Calculated properties

We ran PBEsol on monoclinic GaLuO$_3$ (space group No. 8) and found that its mean distance from Lu to its 4 nearest neighbours is 2.119 Å.